First-principles data

Formula & Symmetry & Case & Functional & Remark & Result \\
\hline
the reaction SiCl2* → SiCl* + Cl* on Si-terminated Mo3Si(110) precovered with 14.8 Si per nm² & - & 1.35 nm² cell & harmonic transition-state theory on rev-vdW-DF2 & this method missed its lab check on clean surfaces' barriers; the surface itself rearranges; the layer rearranges into a higher form than its reference, and a lower one may exist; the layer has a lower arrangement that the search missed & common logarithm of the rate constant of the back reaction in s⁻¹ per site, at 300 °C and unit coverages 8.4 \\
gaseous ZrCl3(OMe) & - & name: trichloro(methoxo)zirconium & binary-encounter-Bethe (BEB) theory on G0W0 levels//ωB97X-D3(BJ) & not checked against measurements & total electron-impact ionization cross section at 100 eV 18.3 Å²; total electron-impact ionization cross section at 200 eV 14.4 Å²; total electron-impact ionization cross section at 500 eV 8.43 Å²; total electron-impact ionization cross section at 1000 eV 5.09 Å² \\
cubic TiC & Fm$\bar{3}$m, cubic & S at an interstitial site (S$_{\mathrm{i}}$), a further low-energy defect structure, host C dislodged to an off-lattice position by S taking its site, 6 Ti and 3 C around the S atom, which lies 0.03 Å from the closest ideal C site & r2SCAN meta-GGA & not checked against measurements; the lowest interstitial has a host atom off its site, which may take a high barrier to reach & site energy relative to the r2SCAN minimum, S surrounded by 6 Ti with displaced host C, ZPE-uncorrected 0.09 eV \\
amorphous In-Ga oxide (In:Ga = 1:1) & - & O atom (neighbours Ga at 2.00 Å (which has 4 O), In at 2.15 Å (5 O), In at 2.24 Å (6 O), In at 2.39 Å (6 O); 2.19 Å from the defect) at an O vacancy (charge +2; the missing O was bonded to 1 In and 3 Ga; nearest metals Ga at 2.2 Å, Ga at 2.3 Å, Ga at 2.3 Å, In at 2.7 Å and Ga at 3.0 Å), 1 eV broadening, energy scale calibrated to ZnO's measured peak & LAK with a full core hole on r2SCAN geometries & such values missed their lab check; a learned potential made the glass & leading-edge position of the O K-edge XAS at σ$_{abs}$ = 0.25 Mb 531.46 eV; centre of gravity of the oxygen K-edge X-ray absorption spectrum over 528–548 eV 538.43 eV; O K-edge NEXAFS peak position (1st of 3) 532.8 eV; energy of the 2nd of 3 maxima in the oxygen K-edge X-ray absorption spectrum 536.3 eV; energy of the 3rd of 3 absorption maxima at the oxygen K edge 540.3 eV \\
wurtzite AlN & P6$_3$mc, hexagonal & Y–Mg complex (Y$_{\mathrm{Al}}$–Mg$_{\mathrm{Al}}$), charge 0, spin 1/2, about Cs symmetry, nucleus: N with 3 Al at 1.85 to 1.88 Å and 1 Y at 2.14 Å, 3.7 Å from the atom with the most spin, mean of 2 alike & HSE06 hybrid DFT & - & ¹⁴N isotropic hyperfine coupling constant 0.70 MHz; axial part b of the ¹⁴N hyperfine interaction (A∥ = a$_{iso}$ + 2b) 1.16 MHz; ¹⁴N nuclear quadrupole coupling constant -1.05 MHz; asymmetry parameter of the electric-field-gradient (EFG) tensor 0.06; net spin within the atom's Voronoi cell 0.021 electrons; s-orbital spin population in the atom's PAW sphere 0.001 electrons \\
(110) CuCl surface & - & top Cu atom (originally bonded to 3 Cl) carrying 1 CH3 (the surface has 1 Cl fewer), 1.60 nm² surface cell & r2SCAN+rVV10 & the whole slab distorted, so it may not be the real surface & Bader net atomic charge (NAC) of Cu 0.53 e; summed ligand Bader charge -0.30 e; outward relaxation of the Cu atom -0.11 Å; smallest bond length linking the copper atom to the surface 2.25 Å; CN of Cu to the surface (remaining bonds, excluding ligands) 2 \\
GaF3(01-12) at its fivefold site & - & ligand transfer F* + Hhfac → hfac* + HF, which hands hfac to a top Ga atom (originally bonded to 5 F), 2.01 nm² cell & HSE06-D3(BJ)//r2SCAN+rVV10 & not checked against measurements & ΔE$_{ads}$ before reaction (negative if bound) -1.36 eV; overall reaction energy, separated reactants to separated products -0.71 eV; reaction energy to the adsorbed products, referenced to the separated reactants, excluding desorption -0.84 eV; desorption energy of the gaseous reaction product 0.13 eV \\
SiH$_2$Cl adsorbed on a Ni/Si-terminated NiSi(111) slab already carrying 1.3 iPr-amd per nm² & - & 1.54 nm² cell, iPr-amd: N,N'-diisopropylacetamidinate & RPBE//rev-vdW-DF2 & the same calculation in rev-vdW-DF2 missed its lab check on clean surfaces & ΔE$_f$ (vs. SiH$_4$(g), HCl(g), H$_2$(g)) -0.74 eV \\
ligand-exchange equilibrium [Ta(C$_2$O$_4$)(OH)$_4$]⁻ + C$_2$H$_2$O$_4$ ⇌ [Ta(C$_2$O$_4$)$_2$(OH)$_2$(H$_2$O)]⁻ + H$_2$O in water & - & ligand, in any protonation state: oxalate & ωB97M-V/SMD//B3LYP-D4 with 12 explicit outer waters plus a DLPNO-CCSD(T) correction found without them & not checked against measurements, and ωB97M-V/SMD's mean absolute error on binding constants is 2.5 log units & log K$_{eq}$ at 25 °C 5.7 \\
the aqueous cleavage of the Si-N bond of SiF3-N(CH3)2 (a cluster model of SiCN) by OH⁻ & - & 3 further explicit waters, etchant at 1 mol/L, associative path & PBE0-D3(BJ)/SMD//B3LYP-D4 & this method missed its lab check; no saddle was found, so a constrained structure stands in for it & Gibbs free energy change at 25 °C on going from the separated reactants to transition state 4 (breaking of the Si-N bond) -54.1 kJ mol⁻¹ \\
solid V(C11H21Si2)2 (C11H21Si2 has SMILES C[Si](C)(C)c1cc[c-]([Si](C)(C)C)c1) & - & molecular crystal, space group C2/c, 2 formula units per primitive cell & r2SCAN+rVV10//rev-vdW-DF2 & the same calculation in rev-vdW-DF2 missed its lab check on differences between like compounds & static sublimation energy without vibrational contributions 133.4 kJ mol⁻¹; enthalpy change on sublimation at 298 K 129.5 kJ mol⁻¹ \\
Y_Ga substitutional defect at the 180° DW on (11$\bar{2}$0) in wz-GaN & - & (11-20) armchair IDB, defect in the 0 charge state, 114 Å² of wall per defect, wall constrained to stay flat while moving & r2SCAN on r2SCAN+rVV10 geometries & not checked against measurements & activation energy for the domain wall to step through the defect (easier direction) 1.997 eV; energy barrier for the domain wall to step through the defect in the harder direction 1.997 eV; overall barrier to wall passage through the defect, lower-barrier direction 2.380 eV; overall DW propagation barrier across the defect site (harder direction) 2.381 eV; barrier to domain-wall motion in the defect-free reference, same wall area 2.256 eV \\